{"compound": "cleavage of N2H4* into NH2NH* and H* on the (111) face of iridium predosed with 2.5 Me-amd per square nanometre", "system": "1.61 nm² cell, Me-amd: N,N'-dimethylacetamidinate", "method": "harmonic transition-state theory on rev-vdW-DF2", "remark": "this method missed its lab check on clean surfaces' barriers; any barrier to entering the layer is left out", "log10 of the reactive sticking probability at 300 °C, assuming no blocking by the layer": 0.0}
{"compound": "reaction Ru(PhEt)(chd)* → Ru(PhEt)* + chd* on Ru(10-15) precovered with 5.9 O per nm²", "system": "1.69 nm² cell, PhEt: ethylbenzene, chd: 1,3-cyclohexadiene", "method": "harmonic transition-state theory on optB88-vdW//rev-vdW-DF2", "remark": "the same calculation in rev-vdW-DF2 missed its lab check on clean surfaces' barriers; the barrier may be far too high, as the path may not begin at the reactant's lowest pose; the layer rearranges into a higher form than its reference, and a lower one may exist; the search may have missed a lower arrangement of the layer; only an estimate, as no saddle converged; may be too fast, as any rise to the separated fragments isn't counted", "log10 of the reactive sticking probability at 300 °C, assuming no blocking by the layer": 0.0}
{"compound": "reaction AlCl3* → AlCl2* + Cl* on Al-terminated θ-CuAl2(001) precovered with 2.2 acac per nm²", "system": "1.83 nm² cell, acac: acetylacetonate", "method": "harmonic transition-state theory on rev-vdW-DF2", "remark": "this method missed its lab check on clean surfaces' barriers; the saddle has no imaginary mode on a rigid slab; the surface itself rearranges; counts from the reactant's rearranged layer; the top may be too high, as its layer is in a higher form than the reactant's; may be too fast, as any rise to the separated fragments isn't counted", "log10 of the reactive sticking probability at 300 °C, assuming no blocking by the layer": 0.0}
{"compound": "CO2(ads) → CO(ads) + O(ads) on Mo(321) with a preadsorbed CO density of 9.0 nm⁻²", "system": "1.11 nm² surface supercell", "method": "harmonic transition-state theory on r2SCAN+rVV10//rev-vdW-DF2", "remark": "the same calculation in rev-vdW-DF2 missed its lab check on clean surfaces' barriers; the layer has a lower arrangement that the search missed; the barrier may be far too high, as the path may not begin at the reactant's lowest pose; the layer rearranges into a higher form than its reference, and a lower one may exist; the search may have missed a lower arrangement of the layer; any barrier to entering the layer is left out", "log10 of the reactive sticking probability at 300 °C, assuming no blocking by the layer": 0.0}
{"compound": "bond-breaking step H2O2* → OOH* + hydrogen adatom on rhodium (111) with a preadsorbed PF3 density of 3.0 nm⁻²", "system": "1.01 nm² surface supercell", "method": "harmonic transition-state theory on optB88-vdW//rev-vdW-DF2", "remark": "the same calculation in rev-vdW-DF2 missed its lab check on clean surfaces' barriers; any barrier to entering the layer is left out; only an estimate, as no saddle converged; further bonds break past the saddle", "log10 of the reactive sticking probability at 300 °C, assuming no blocking by the layer": -0.5}
{"compound": "the reaction SiH3N(CH3)2* → SiH2N(CH3)2* + H* on Co/Si-terminated CoSi(100) precovered with 3.4 CO per nm²", "system": "1.17 nm² cell", "method": "harmonic transition-state theory on r2SCAN+rVV10//rev-vdW-DF2", "remark": "the same calculation in rev-vdW-DF2 missed its lab check on clean surfaces' barriers; the slab's lower magnetic state isn't used; may be too fast, as any rise to the separated fragments isn't counted", "log10 of the reactive sticking probability at 300 °C, assuming no blocking by the layer": 0.0}
{"compound": "the reaction TiCpCl3* → TiCpCl2* + Cl* on Si-terminated C54-TiSi2(111) precovered with 13.9 H per nm²", "system": "1.36 nm² cell", "method": "harmonic transition-state theory on RPBE//rev-vdW-DF2", "remark": "the surface itself rearranges; may include a further rebuilding of the surface; may be too fast, as any rise to the separated fragments isn't counted", "log10 of the reactive sticking probability at 300 °C, assuming no blocking by the layer": -20.6}
{"compound": "cleavage of SiH2I2* into SiHI2* + H* on a TaSi2(10-12) slab terminated by Si and pre-covered by 7.9 CH3 per nm²", "system": "1.53 nm² surface supercell", "method": "harmonic transition-state theory on RPBE//rev-vdW-DF2", "remark": "the layer has a lower arrangement that the search missed; the surface itself rearranges; the saddle is mainly another motion than the bond's breaking", "log10 of the reactive sticking probability at 300 °C, assuming no blocking by the layer": -19.4}
{"compound": "reaction Ni(iPr-amd)2* → Ni(CH3CH(CH3)NC(CH2)NCH(CH3)CH3)(iPr-amd)* + H* on Ni/Si-terminated NiSi(111) precovered with 3.9 Cl per nm²", "system": "1.54 nm² cell, iPr-amd: N,N'-diisopropylacetamidinate", "method": "harmonic transition-state theory on r2SCAN+rVV10//rev-vdW-DF2", "remark": "the same calculation in rev-vdW-DF2 missed its lab check on clean surfaces' barriers; the saddle has no imaginary mode on a rigid slab; the surface itself rearranges; the layer rearranges into a higher form than its reference, and a lower one may exist; the search may have missed a lower arrangement of the layer; may be too fast, as any rise to the separated fragments isn't counted", "log10 of the reactive sticking probability at 300 °C, assuming no blocking by the layer": -1.4}